Within CCSD(T)//ωB97X-D3(BJ), the reaction SeCl(NH2)(g) + e⁻ → SeCl⁺(g) + NH2(g) + 2e⁻ (remark: not checked against measurements) is found to have a thermodynamic threshold energy at 0 K of 11.92 eV. the gas-phase dissociative electron attachment e⁻ + GeMe3(StBu) → GeMe3⁻ + StBu was studied in PBE0-D3(BJ)//ωB97X-D3(BJ) (remark: not checked against measurements), where its thermodynamic threshold energy at 0 K equals 2.23 eV. dissociative electron ionisation of an isolated WCl3Br2 molecule into WCl3Br⁺, atomic bromine and 2 outgoing electrons was studied in PBE0-D3(BJ)//ωB97X-D3(BJ) (remark: not checked against measurements), where its thermodynamic threshold energy at 0 K equals 10.15 eV. Within PBE0-D3(BJ)//ωB97X-D3(BJ), the gas-phase ion-pair formation e⁻ + RhCp(thf) → Rh(thf)⁺ + Cp⁻ + e⁻ (thf: tetrahydrofuran) (remark: not checked against measurements) is found to have a thermodynamic threshold energy at 0 K of 7.48 eV. Within CCSD(T)//ωB97X-D3(BJ), the gas-phase dissociative ionization e⁻ + InBr2I → InBr2⁺ + I + 2 e⁻ (remark: not checked against measurements) is found to have a thermodynamic threshold energy at 0 K of 10.38 eV. the dissociative (e,2e) reaction of gas-phase InH2(OH2) leading to neutral InH(OH2) and the H⁺ ion was studied in CCSD(T)//ωB97X-D3(BJ) (remark: not checked against measurements), where its thermodynamic threshold energy at 0 K equals 15.06 eV. Within B2GP-PLYP-D3(BJ)//ωB97X-D3(BJ), the gas-phase dissociative electron attachment e⁻ + Hf(EtCp)(NMe2) → Hf(EtCp) + NMe2⁻ (remark: not checked against measurements; spin-contaminated) is found to have a thermodynamic threshold energy at 0 K of 3.52 eV. the gas-phase ion-pair formation e⁻ + TiCp(OH)2 → TiCp(OH)⁺ + OH⁻ + e⁻ was studied in r²SCAN-D4//ωB97X-D3(BJ) (remark: not checked against measurements), where its thermodynamic threshold energy at 0 K equals 9.39 eV.